Calculated properties

Task: estimate the BLYP result for MgHgCd2Se4 (space group #82) (1:1 superlattice).
Answer: harmonic mean of the directional hole effective masses 0.178 m0

Q: What does GGA-PBEsol give for LiHg2InS4 (space group #82)?
A: The volume per atom is 23.9 Å^3/atom.

Task: estimate the DFT-LDA result for TiWSi2O8 (space group #44) (1:1 superlattice).
Answer: total magnetic moment per atom 0.00 μB/atom

Q: What does AM05 give for Ga4Se4TeS (space group #25) (2:2 superlattice)?
A: The electron effective mass m* is 0.19 m0.

Task: estimate the PBEsol+DMFT result for NiAuCuIn (space group #131).
Answer: largest long-lived d-shell local moment in the paramagnetic state 0.070 Bohr magnetons, highest instantaneous on-site magnetic moment of the d electrons 0.951 Bohr magnetons and quasiparticle mass renormalisation 1.294

Q: What does r²SCAN give for MgCdAt4 (space group #82) (1:1 superlattice)?
A: The formation enthalpy is -1.03 eV per atom.

Q: What does r²SCAN give for MgMnMo2O8 (space group #2) (2:2 superlattice) (remark: not the ground state)?
A: The average bond length from Mn to its 6 closest atoms is 2.123 Å.

Task: estimate the r²SCAN result for Fe2KSe2 (space group I4/mmm) (remark: doubtful: it includes the strain energy of another functional's geometry).
Answer: formation enthalpy -0.63 eV per atom

Task: estimate the r²SCAN result for Pd2AgZn (space group #123).
Answer: formation enthalpy -0.39 eV per atom

Q: What does GGA-PBEsol give for Co2Ni (space group Pnma)?
A: The DOS within ~0.4 eV of EF is 1.100 states/eV per atom, the spin polarization P close to the Fermi level is -62.29 % and the maximum site-projected spin moment is 1.632 Bohr magnetons.

Experiment gives BaO (NaCl type, Fm-3m) a bulk modulus of 69 GPa.
Q: What does HSE give for NiAs-type barium oxide (space group #194)?
A: The bulk modulus B is 74 GPa.

Experiment gives MoAs2 (C2/m) a band gap of 0 eV (a metal, no gap).
Q: What does GGA-PBEsol give for molybdenum diarsenide (MoAs2) (space group #12)?
A: The calculated VBM–CBM gap is 0.00 eV.

Q: What does r²SCAN+rVV10 give for HfZrNi2Ge4 (space group #99)?
A: The DOS within ~0.4 eV of EF is 0.595 states/eV per atom.

Task: estimate the MS0 result for BiSbNb2O8 (space group #8) (1:1 superlattice) (remark: doubtful).
Answer: electron effective mass m* 1.68 m0

Q: What does GGA-PBEsol give for CdSiAsP (space group P-4) (2 + 2 superlattice)?
A: The calculated VBM–CBM gap is 1.16 eV.

Q: What does TASK give for Rb2CuAuC4 (space group #123) (1:1 superlattice)?
A: The electron effective mass m* is 0.44 m0.